Simulation summary

At the r2SCAN level, Li2AuGe (No. 216) shows a density of states within about 0.4 eV of the Fermi energy of 0.238 states/eV per atom.

According to PBEsol, Ca substituting for Li in LiWF6 (Fm-3m) (1 in 4) (remark: doubtful: the average over energy may be far from the value at the Fermi level itself, and can even change the other way) has a density of states within about 0.4 eV of the Fermi energy of 0.999 states/eV per atom.

According to r2SCAN, AgMnSe2 (No. 160) (remark: not the ground state) has a density of states within about 0.4 eV of the Fermi energy of 0.357 states/eV per atom, a near-E_F spin polarization of 97.12 % and a maximum local spin moment of 4.089 μ_B.

At the r2SCAN level, the Ga_{Zn} defect in ZnAu2F8 (No. 14) (site fraction 1/4) shows a length of lattice vector a of 5.511 Å, a cell length b of 5.493 Å, a lattice constant c of 10.74 Å, an average distance from the impurity site to the 6 nearest atoms of 1.903 Å and a volume change per atom of -0.265 %.

At the r2SCAN level, the Mg_{Au}^{0} defect (3-fold site) in MgAuP (No. 156) (24 atoms per supercell) shows a density of states within about 0.4 eV of the Fermi energy of 0.176 states/eV per atom.

According to r2SCAN+rVV10, Fe6CoPt2Ni (P4mm) (remark: doubtful: it includes the strain energy of another functional's geometry) has an enthalpy of formation of -0.18 eV per atom.

At the HSE06 level, the Ca_{Sc} defect (9-fold site) in Sc4N2Te3 (No. 62) (site fraction 1/16) shows a calculated widest gap in the density of states around E_F of 1.679 eV and a calculated ε(lowest unoccupied) − ε(highest occupied) of 0.000 eV.

According to r2SCAN+rVV10, TiCr2TeS5 (No. 8) has a density of states within about 0.4 eV of the Fermi energy of 0.389 states/eV per atom, a near-E_F spin polarization of 46.48 % and a maximum local spin moment of 2.819 μ_B.

At the mBEEF level, the Sr_{i}^{0} defect in SrAlNbO5 (No. 15) (32 atoms per supercell) shows a calculated widest gap in the density of states around E_F of 3.140 eV and a calculated ε(lowest unoccupied) − ε(highest occupied) of 0.782 eV.

According to r2SCAN, the V_{Zn}^{0} defect (site 3 of 8) in ordered ZnS0.125Se0.875 (No. 156) (relative to the pure elements, supercell of 48 atoms) has a defect formation energy of 3.69 eV.

According to HSE06, Zn2Pt16Si9 (No. 8) (middle impurity pair) has a density of states within about 0.4 eV of the Fermi energy of 0.186 states/eV per atom.

According to r2SCAN+rVV10, Li2BaMnV2O8 (No. 147) has a calculated widest gap in the density of states around E_F of 1.895 eV and a calculated ε(lowest unoccupied) − ε(highest occupied) of 1.895 eV.